Simulation summary

Formula & Case & Method & Remark & E$_B$(P 2p3/2) (adsorbate-free surface E$_{vac}$ = 0, calibrated to one experimental line) [eV] & P 2p3/2 chemical shift referenced to the substrate's own P 2p3/2 line [eV] \\
\hline
clean InP(110) surface & surface P atom (bonded to 3 In, and to W of the adsorbate; 0.3 Å below the adsorbate-free surface's top heavy atom) beside the adsorbed product of the step WF6 → WF5* + F*, coverage 0.68 × 10¹⁴ cm⁻² & PBEsol ΔSCF on r2SCAN+rVV10 geometries & its lab check passed, but had no case like this; the product may have lower forms; less sure, as electrons probably drifted into a level that the hole pulls down & 133.77 & 0.27 \\